[GGA-PBEsol] HfSiO4 (F-43m, cubic): CBM effective mass = 0.65 m₀
[LDA] HfIr2NiSi4 (Pm, monoclinic): D(E) averaged from about 0.2 eV below to about 0.2 eV above E_F = 0.487 states/eV per atom
[r²SCAN] RhCo3Ni4Al8 (P4/mmm, tetragonal), +2.4% uniaxial strain along [001]: V/N = 11.8 Å³ per atom
[MACE-MPA-0 (machine-learned potential)] LaBi3 (Pm-3m): min. optical phonon freq. at Γ (imag. as negative) = 64.04 cm^-1